Computed values

Calculations on the surface reaction CHCHO_ads → CHCO_ads + H_ads on single-crystal W(110) with harmonic transition-state theory on r2SCAN+rVV10//rev-vdW-DF2 (remark: the same calculation in rev-vdW-DF2 missed its lab check on barriers) yield a log10 of the forward rate constant in s⁻¹ at 200 °C of 7.6, a log10 of the forward rate constant in s⁻¹ at 300 °C of 8.5, a log10 of the forward rate constant in s⁻¹ at 400 °C of 9.2 and a base-10 logarithm of the per-site reverse rate constant in s⁻¹ at 300 °C and unit coverages of 1.7.

With harmonic transition-state theory on r2SCAN+rVV10//rev-vdW-DF2, we obtain for the reaction 2 NH2* → NH3* + NH* on N/Ti-terminated TiN(100) (remark: the same calculation in rev-vdW-DF2 missed its lab check on barriers) a lg(k_f/s⁻¹) at 200 °C, site-normalised, unit coverages of 7.0, a lg(k_f/s⁻¹) at 300 °C, site-normalised, unit coverages of 8.1 and a lg(k_f/s⁻¹) at 400 °C, site-normalised, unit coverages of 8.9.

Calculations on the conversion of hexafluoroacetylacetonate and CH3CH2OH to hexafluoroacetylacetone (enol) and CH3CH2O on copper (111) (all species adsorbed) (Hhfac: hexafluoroacetylacetone (enol), hfac: hexafluoroacetylacetonate) with harmonic transition-state theory on rev-vdW-DF2 (remark: this method missed its lab check on barriers; a lower minimum lies just before the saddle) yield a lg(k_f/s⁻¹) at 200 °C, site-normalised, unit coverages of 9.0, a lg(k_f/s⁻¹) at 300 °C, site-normalised, unit coverages of 9.3 and a lg(k_f/s⁻¹) at 400 °C, site-normalised, unit coverages of 9.6.

With harmonic transition-state theory on optB88-vdW//rev-vdW-DF2, we obtain for the elementary step SiCl3I* + * → SiCl2I* + Cl* on tetragonal MoSi2(112) with Si termination (remark: the same calculation in rev-vdW-DF2 missed its lab check on barriers) a log10 of the forward rate constant in s⁻¹ at 200 °C of 7.1, a log10 of the forward rate constant in s⁻¹ at 300 °C of 8.2, a log10 of the forward rate constant in s⁻¹ at 400 °C of 9.0, a base-10 logarithm of the per-site reverse rate constant in s⁻¹ at 300 °C and unit coverages of -5.3 and a log10 of the reactive sticking probability at 300 °C of -3.4.

Calculations on Al(CH3)3Br_ads + MoO2Br_ads → Al(CH3)2Br_ads + MoO2(CH3)Br_ads over Mo(321) with harmonic transition-state theory on optB88-vdW//rev-vdW-DF2 (remark: the same calculation in rev-vdW-DF2 missed its lab check on barriers; the program warned about an electronic state; close to its periodic image, so may depend on the cell's size; the path may rise further; only an estimate, as no saddle converged; further bonds break past the saddle) yield a lg(k_f/s⁻¹) at 200 °C, site-normalised, unit coverages of 9.0, a lg(k_f/s⁻¹) at 300 °C, site-normalised, unit coverages of 9.5, a lg(k_f/s⁻¹) at 400 °C, site-normalised, unit coverages of 10.0 and a base-10 logarithm of the per-site reverse rate constant in s⁻¹ at 300 °C and unit coverages of 5.3.

Calculations on the reaction MoI4* + Si* → MoI3* + SiI* on Si-terminated Mo3Si(110) with harmonic transition-state theory on optB88-vdW//rev-vdW-DF2 (remark: the same calculation in rev-vdW-DF2 missed its lab check on barriers; only an estimate, as no saddle converged) yield a lg(k_f/s⁻¹) at 200 °C, site-normalised, unit coverages of 8.1, a lg(k_f/s⁻¹) at 300 °C, site-normalised, unit coverages of 8.9, a lg(k_f/s⁻¹) at 400 °C, site-normalised, unit coverages of 9.5 and a base-10 logarithm of the per-site reverse rate constant in s⁻¹ at 300 °C and unit coverages of 4.6.

With harmonic transition-state theory on optB88-vdW//rev-vdW-DF2, we obtain for the reaction IrF* → Ir* + F* on Ir(111) (remark: the same calculation in rev-vdW-DF2 missed its lab check on barriers) a log10 of the forward rate constant in s⁻¹ at 200 °C of -1.3, a log10 of the forward rate constant in s⁻¹ at 300 °C of 1.3, a log10 of the forward rate constant in s⁻¹ at 400 °C of 2.9 and a base-10 logarithm of the per-site reverse rate constant in s⁻¹ at 300 °C and unit coverages of 13.0.

Calculations on the reaction SiO* → O* + Si* on Si-terminated MnP-type RhSi(011) (axes b < a < c) with harmonic transition-state theory on RPBE//rev-vdW-DF2 yield a log10 of the forward rate constant in s⁻¹ at 200 °C of 1.4, a log10 of the forward rate constant in s⁻¹ at 300 °C of 3.6, a log10 of the forward rate constant in s⁻¹ at 400 °C of 5.0, a base-10 logarithm of the per-site reverse rate constant in s⁻¹ at 300 °C and unit coverages of 13.0 and a log10 of the reactive sticking probability at 300 °C of 0.0.